1. Ir$_{5}$Ru$_{4}$V$_{4}$ [I4/m], (100) surface, 9.7 Å thick film: r2SCAN+SOC (remark: doubtful: it includes the strain energy of another functional's geometry) surface formation energy 3.31 J/m²
2. BiCuS$_{2}$ [R$\bar{3}$m], (10$\bar{1}$0) surface, 10.8 Å thick film: SOGGA (remark: doubtful: it includes the strain energy of another functional's geometry) surface formation energy 0.44 J/m²
3. PbTi2O5 [Pmmn], (100) surface, 5.6 Å film: SevenNet-l3i5 (machine-learned potential) surface formation energy 0.70 J/m²
4. AlNi$_{5}$Pt$_{6}$ [C2/m], (100) surface, 12.9 Å thick film: PET-OMat-S (machine-learned potential) surface formation energy 1.59 J/m²
5. Mo$_{3}$Ta [Fm$\bar{3}$m], (110) surface, 13.4 Å thick film: HSE06 hybrid DFT (remark: doubtful: it includes the strain energy of another functional's geometry) surface formation energy 3.19 J/m²
6. Al$_{2}$NiPd$_{3}$Zr$_{2}$ [P3m1], (11$\bar{2}$0) surface, 8.4 Å thick film: r2SCAN meta-GGA surface formation energy 1.87 J/m²
7. Pd$_{2}$Mo [Cmcm], (100) surface, 4.1 Å thick film: DFT (PBEsol) surface formation energy 2.52 J/m²
8. perovskite calcium ruthenium trioxide, (001) surface, 7.9 Å thick film: MACE-MPA-0 (machine-learned potential) surface formation energy 1.17 J/m²
9. GaInP$_{2}$ [R$\bar{3}$m], (11$\bar{2}$0) surface, 8.0 Å thick film: HSE06 hybrid DFT surface formation energy 0.71 J/m²
10. ScLa$_{2}$Ge$_{2}$ [P4/mbm], (100) surface, 7.5 Å thick film: HISS+SOC (remark: doubtful: it includes the strain energy of another functional's geometry) surface formation energy 1.35 J/m²
11. Hf2PdP2 [P63/mmc], (11-20) surface, 7.8 Å film: DFT (PBEsol) surface formation energy 1.67 J/m²
12. Rb2NiS2 [Immm], (010) surface, 10.7 Å film: DFT (PBEsol) surface formation energy 0.59 J/m²